Simulation summary

r2SCAN+rVV10 gives a surface Mo atom (bonded to 10 Mo, and to N of the adsorbate; 0.2 Å above the adsorbate-free surface's top heavy atom; one of 3 alike) beside intact adsorbed Hf(NEt2)4 on uncovered (110) face of molybdenum (coverage 0.65 per nm²) a length of the shortest molybdenum–molybdenum bond of 2.70 Å, a maximum Mo–Mo bond length of 3.18 Å and a Mo–N(ads) bond length of 2.41 Å.